Simulation summary

crystal  system  method  result
initial intermediate in the rupture of the Si-N bond of Si(NHSiH<sub>3</sub>)<sub>2</sub>F-NHSiH<sub>3</sub>, a molecular model of silicon nitride, by the NH<sub>2</sub>O⁻ anion in water  3 further explicit waters, etchant at 1 mol/L, associative path; at this point: adduct  B3LYP-D4/C-PCM  distance between the central Si and the leaving N 1.748 Å; interatomic distance between Si and O in the new bond 1.801 Å; ∠(new bond, bond to LG) 94 °
first transition state in the aqueous cleavage of the Si-N bond of Si(NHSiH3)2(NH2)-NH2 (a cluster model of silicon nitride) by water  3 further explicit waters, in pure water, associative path; at this point: Si-O forms  B3LYP-D4/C-PCM  distance between the central Si and the leaving N 1.849 Å; imaginary-mode frequency ν<sub>i</sub> (magnitude) 114 cm-1; r(Si–O, forming) 2.622 Å; angle between the incoming and leaving groups at the reaction center 75 °
fifth transition state in the aqueous cleavage of the Si-N bond of SiF3-NHSiH3 (a cluster model of silicon nitride) by acetic acid  3 further explicit waters, etchant at 1 mol/L, associative path; at this point: Si-N breaks  B3LYP-D4/C-PCM  distance between the central Si and the leaving N 3.135 Å; imaginary-mode frequency ν<sub>i</sub> (magnitude) 66 cm-1
first activated complex formed as H<sub>3</sub>PO<sub>4</sub> breaks the Si–N bond of Si(NH<sub>2</sub>)<sub>3</sub>–NH<sub>2</sub> (a cluster mimicking silicon nitride) in aqueous medium  3 further explicit waters, etchant at 1 mol/L, associative path; at this point: Si-O forms and H transfer  B3LYP-D4/C-PCM  distance between the central Si and the leaving N 1.690 Å; imaginary-mode frequency ν<sub>i</sub> (magnitude) 34 cm-1; r(Si–O, forming) 2.772 Å; angle between the incoming and leaving groups at the reaction center 78 °
gas-phase reaction Si(CH3)3(NHSi(CH3)3) + cyclo[OSiH2OSiH2OSiH2OSiH2] → Si(CH3)3(NHSiH2OSiH2OSiH2OSiH2OSi(CH3)3)  second reactant: a molecular model of a siloxane ring of four Si; surface modeled: silica  ωB97X-D3(BJ)  R_Si–N (reacting bond in reactant 1) 1.73 Å; MBO of the reacting Si–N bond in reactant 1 1.08; Hirshfeld partial charge on Si at the reaction center of the first reactant 0.42 e; length of the reacting Si–O bond in the second reactant 1.63 Å; Mayer's bond order for the reacting silicon-oxygen bond in the second-listed reactant 1.12; Hirshfeld partial charge on Si at the reaction site of the second reactant 0.5 e
fifth intermediate in the aqueous cleavage of the Si-N bond of Si(NH2)2F-NHSiH3 (a cluster model of silicon nitride) by water (helped by H2PO4⁻)  3 further explicit waters, etchant at 1 mol/L, associative path; at this point: adduct  B3LYP-D4/C-PCM  distance between the central Si and the leaving N 1.774 Å
intermediate in the aqueous cleavage of the Si-N bond of Si(CH3)(OH)2-NHSiH3 (a cluster model of SiCN) by acid hydrolysis with H3O⁺  3 further explicit waters, etchant at 1 mol/L, associative path; at this point: adduct  B3LYP-D4/C-PCM  distance between the central Si and the leaving N 1.985 Å
the second transition state in the aqueous cleavage of the Si-N bond of Si(OH)3-NHSiH3 (a cluster model of silicon nitride) by F⁻  1 further explicit water, etchant at 1 mol/L, associative path; at this point: H transfer  B3LYP-D4/C-PCM  distance between the central Si and the leaving N 1.934 Å; imaginary-mode frequency ν<sub>i</sub> (magnitude) 720 cm-1
transition state in the aqueous cleavage of the Si-N bond of Si(CH3)3-NHSiH3 (a cluster model of SiCN) by H3PO4  3 further explicit waters, etchant at 1 mol/L, direct path with no adduct; at this point: Si-O forms and Si-N breaks  B3LYP-D4/C-PCM  distance between the central Si and the leaving N 1.990 Å; imaginary-mode frequency ν<sub>i</sub> (magnitude) 85 cm-1; r(Si–O, forming) 2.389 Å; angle between the incoming and leaving groups at the reaction center 180 °
fifth transition state in the aqueous cleavage of the Si-N bond of SiH(NH2)2-NHSiH3 (a cluster model of hydrogen-rich nitride or polysilazane) by H3PO4  3 further explicit waters, etchant at 1 mol/L, associative path; at this point: Si-N breaks  B3LYP-D4/C-PCM  distance between the central Si and the leaving N 2.648 Å; imaginary-mode frequency ν<sub>i</sub> (magnitude) 94 cm-1
third intermediate in the aqueous cleavage of the Si-N bond of Si(NH2)3-N(SiH3)2 (a cluster model of silicon nitride) by water (helped by H2SO4)  3 further explicit waters, etchant at 1 mol/L, its parts already together, associative path; at this point: adduct  B3LYP-D4/C-PCM  distance between the central Si and the leaving N 1.987 Å; interatomic distance between Si and O in the new bond 1.640 Å; ∠(new bond, bond to LG) 87 °
the second transition state in the aqueous cleavage of the Si-N bond of Si(NHSiH3)2F-NHSiH3 (a cluster model of silicon nitride) by acid hydrolysis with H3O⁺  3 further explicit waters, etchant at 1 mol/L, associative path; at this point: H transfer  B3LYP-D4/C-PCM  distance between the central Si and the leaving N 1.715 Å; imaginary-mode frequency ν<sub>i</sub> (magnitude) 469 cm-1
fifth intermediate in the aqueous cleavage of the Si-N bond of Si(NH2)3-NHSi(NH2)3 (a cluster model of silicon nitride) by HF with H3O⁺  3 further explicit waters, etchant at 1 mol/L, its parts already together, associative path; at this point: adduct  B3LYP-D4/C-PCM  distance between the central Si and the leaving N 1.788 Å
the second intermediate in the aqueous cleavage of the Si-N bond of Si(NHSiH3)(OH)2-NHSiH3 (a cluster model of silicon nitride) by HF with H3O⁺  3 further explicit waters, etchant at 1 mol/L, its parts already together, associative path; at this point: adduct  B3LYP-D4/C-PCM  distance between the central Si and the leaving N 1.967 Å; interatomic distance between Si and F in the new bond 1.637 Å; ∠(new bond, bond to LG) 87 °
fourth transition state in the aqueous cleavage of the Si-N bond of Si(NHSiH3)(NH2)2-NHSiH3 (a cluster model of silicon nitride) by HF with H3O⁺  3 further explicit waters, etchant at 1 mol/L, its parts already together, associative path; at this point: 2 H transfers  B3LYP-D4/C-PCM  distance between the central Si and the leaving N 1.842 Å; imaginary-mode frequency ν<sub>i</sub> (magnitude) 650 cm-1
TS3 (Si–N bond cleavage, Si nitride model cluster Si(NH<sub>2</sub>)<sub>2</sub>(OH)-NH<sub>2</sub>, aqueous OH⁻ etchant)  3 further explicit waters, etchant at 1 mol/L, associative path; at this point: Si-N breaks  B3LYP-D4/C-PCM  distance between the central Si and the leaving N 2.443 Å; imaginary-mode frequency ν<sub>i</sub> (magnitude) 162 cm-1